amorphous hydrogenated carbon (a-C:H) containing 36 at.% hydrogen (C$_{96}$H$_{54}$ model), reaction C=C + HBr → C(Br)-CH of one molecule with one C=C bond, lowest value found among bonds of this type; r2SCAN on r2SCAN+rVV10 geometries (remark: barely checked against measurements; the glass is a bond-switching model; probably about 0.2 eV too low, to judge by coupled cluster on molecules); transition-state energy relative to the gas-phase molecule and pristine glass: 0.72 eV
GaN (space group P6_3mc) doped with 6.1×10²⁰ cm⁻³ of As replacing 1.39% of the N atoms, periodic neutral impurities, r2SCAN lattice of the undoped host, spin-orbit coupling neglected; r²SCAN (remark: not checked against measurements); energy shift of the top of the valence band on doping, with the cores of the host atoms lined up: 0.053 eV; Bloch spectral weight of the VB edge: 94 %; VBM weight on As: 8.8 %; E$_C$(doped) − E$_C$(undoped) with the host cores aligned: 0.035 eV; spectral weight retained by the conduction band edge: 98 %; As contribution to the conduction band minimum: 0.5 %
Hf_i in amorphous Ta$_4$N$_5$, relaxed from the largest voids, site-averaged; PBEsol on r2SCAN geometries (remark: the same calculation in r2SCAN missed its lab check; a learned potential made the glass; an estimate, as the glass settled further at some sites; some hops don't start from their lowest state; some hops end in hardly any well; single hops understate the barrier to diffusion); transition-state solution energy for the easiest hop, relative to bulk hafnium: 0.20 eV
uncoated rutile-phase TiO$_2$(110), ordered monolayer of the carboxylic acid C7H5F9O2 (R-COOH → RCOO* + H*, R = 1H,1H,2H,2H-perfluorohexyl, H* on a surface anion), surface density 3.49 molecules per nm², 2 in each cell; optB88-vdW on rev-vdW-DF2 geometries (remark: this kind of calculation missed its lab check; sensitive to the slab's thickness; such changes were mostly too negative; protons moved, so the layer isn't quite the equation's product); Φ$_{coated}$ − Φ$_{uncoated}$ (step in E$_{vac}$ at zero band bending): 0.21 eV
amorphous indium gallium zinc oxide with an atomic ratio of In:Ga:Zn = 4:1:1, O atom (bonded to 1 In, 1 Ga and 1 Zn; 3.24 Å from the defect) at an O vacancy with one H 3.2 Å away (charge -1; as H on metal; the missing O was bonded to 2 In, 1 Ga and 1 Zn; the metals nearest to the vacant site are Ga at 1.5 Å, In at 1.9 Å, In at 2.1 Å, Ga at 3.7 Å and In at 3.8 Å); r²SCAN (remark: not checked against measurements; a learned potential made the glass; it may ionize in a larger cell; metals trap two of the electrons, and in HSE06 such forms are almost never as stable as charge +1; includes a lasting rearrangement of the glass; without the cell's charged background, about 0.2 eV higher per unit of positive charge; with the core hole its sign may differ); initial-state O 1s core-level shift (CLS) from the mean O binding energy in the defect-free film: 0.11 eV; initial-state O 1s core-level shift (CLS) from the same atom's binding energy in the pristine structure: 0.01 eV
cubic diamond (carbon), Al on a lattice site complexed with O on a lattice site, charge -2, C1 symmetry, local vibrational mode: the only one, mainly a stretch of C-O; PBEsol at r2SCAN's lattice; ν$_{harm}$: 1511 cm⁻¹
the reaction Ni(tmeda)(C2H5)Cl* → Ni(tmeda)(C2H4)Cl* + H* on Al-terminated NiAl(100), tmeda: tetramethylethylenediamine; harmonic transition-state theory on r2SCAN+rVV10//rev-vdW-DF2 (remark: the same calculation in rev-vdW-DF2 missed its lab check on barriers; a bond is so stretched that an adsorbate may be little more than its pieces; the path may rise further; only an estimate, as no saddle converged); log10 k$_b$ (s⁻¹ per site, unit coverages) at 300 °C: 1.2
a free-standing (0001) film of 7 cation layers cut from α (corundum, R-3c) Al2O3, indexed on a 4.8 × 4.8 × 13.0 Å cell, 2×2 cell, bare, doped with 1 In for Al per 78 Å² cell, dopants in the outermost cation layer; r2SCAN+rVV10 (remark: not checked against measurements; the k-mesh can miss a band edge); ionization energy of the surface near the dopants: 5.96 eV; IE (face away from the dopants): 6.47 eV; E$_{vac}$ − E$_{CBM}$ at the surface near the dopants: 2.84 eV; E$_{vac}$ − E$_{CBM}$ at the far surface: 3.35 eV; theoretical energy gap (counting any surface states): 3.1 eV
sapphire (aluminum oxide), F substituting for O complexed with Zn substituting for Al, charge +1, spin 1/2, about C1 symmetry, nucleus: Zn with 4 O at 1.88 to 2.17 Å, part of the defect, 2.4 Å from the atom with the most spin; HSE06 (remark: the isotropic part lacks core polarization); smallest-magnitude principal value of the ⁶⁷Zn hyperfine tensor: -14.7 MHz; ⁶⁷Zn principal hyperfine coupling constant (intermediate in magnitude): -20.5 MHz; ⁶⁷Zn HFC tensor eigenvalue of greatest magnitude: -27.1 MHz
hydrolysis of the Ge–Si bond in the SiGe cluster model GeH$_2$F-SiH$_3$ by H2O in aqueous solution, direct pathway with no adduct intermediate, in pure water, 3 extra water molecules treated explicitly; B3LYP-D4/C-PCM (remark: this method missed its lab check; ωB97M-V's barriers for Ge and SiGe are far above those from measured etch rates); ΔG at 25 °C from the lower to the upper of the two points defining the ωB97M-V barrier: 177.0 kJ/mol
a Si dangling bond (backed by two Si and one Ge) near the interface of SiO2 on Si0.75Ge0.25(110) strained to Si, 0.8 Å into the Si0.75Ge0.25 from interface 2, total charge +1, reaction: Si-H + H on an anion → bare Si + H2; HSE06 (remark: one path at one site in one model; the H2 is bound to the site; this method missed its lab check); reverse barrier: 0.21 eV
diamond cubic Si in Fd-3m, Se on Si's site next to interstitial Ni, in its lowest form at each charge; r²SCAN; lowest eigenvalue of the elastic dipole tensor in charge state +1, with the Fermi level at the VBM (positive for lattice expansion): 3.4 eV; intermediate principal value of the elastic dipole tensor (positive = expansive) for charge state +1, Fermi level at the VBM: 6.2 eV; maximum eigenvalue of the elastic dipole tensor P$_{ij}$ for q = +1 and E$_F$ = E$_{VBM}$ (positive = expansive): 9.1 eV
bare Mo(110), band of the twist of NH2 bonded to two Mo (mixed with the rock of NH2 bonded to two Mo; wag of NH2 bonded to two Mo; the lower in wavenumber of 2 such; one mode per cell) at the reacting site after the step N2H4 → NH2* + NH2* (N2H4 dissociates at its N-N bond), 1.1 nm² cell; r2SCAN+rVV10 (remark: such values missed their lab check in r2SCAN+rVV10; the product may have lower forms); ν̃_harm: 631 cm⁻¹; harmonic wavenumber with deuterium substituted for hydrogen: 466 cm⁻¹
β-Si3N4 in P63/m, Pd on Si's site, charge -1, spin 3/2, about Cs symmetry, nucleus: Si with 4 N at 1.68 to 1.75 Å, 2.96 Å from the atom with the most spin; DD-PBE0 on HSE06 geometries (remark: the ground state is unsure; the isotropic part lacks core polarization); Si-29 contact hyperfine constant: 2.14 MHz; ²⁹Si anisotropic hyperfine parameter b (with A∥ = a + 2b): 0.40 MHz
the gas-phase oxidative addition IrCl3 + HI → IrHCl3I; ωB97X-D3(BJ); Hirshfeld partial charge on Ir in the reaction product: 0.21 e
uncovered (111) face of copper, N atom (bonded to 2 H and C, and to Cu of the surface) of intact adsorbed tBuNH2, adsorbed at a surface density of 1.14 × 10¹⁴ per cm²; r2SCAN+rVV10; bond distance R(N–H): 1.02 angstrom; bond distance R(N–C): 1.50 angstrom; N–Cu bond length to the surface: 2.10 angstrom; vertical distance above the highest heavy atom of the adsorbate-free surface: 2.3 angstrom